First-principles data

Task: estimate the PBEsol+SOC result for a (001) slab of monoclinic FeAs4 [C2/m] (4.6 Å thick).
Answer: density of electronic states g(E) within roughly 0.2 eV on either side of the Fermi level 0.585 states/eV per atom, max. atomic spin moment m_s 0.906 μ_B and largest absolute orbital contribution to an atom's magnetic moment 0.034 μ_B

Task: estimate the DFT-LDA result for a (11-20) slab of rhombohedral Ag2Cu7 [R-3] (6.8 Å thick).
Answer: density of electronic states g(E) within roughly 0.2 eV on either side of the Fermi level 0.359 states/eV per atom

Task: estimate the r²SCAN+SOC result for a neutral titanium-site vacancy (site 1 of 2) in rhombohedral Ti2NAs [R3m] (28-atom supercell, referenced to the pure elements) (remark: doubtful: it includes the strain energy of another functional's geometry).
Answer: ΔE_f 3.81 eV

Task: estimate the HSE06 hybrid DFT result for the (110) surface of BaSrAgBi [F-43m] (8.6 Å film).
Answer: average distance from each atom to its closest neighbor 3.495 Å, vertical distance between the film's topmost and bottommost nuclei 5.989 Å and shortest nearest-neighbor distance 3.438 Å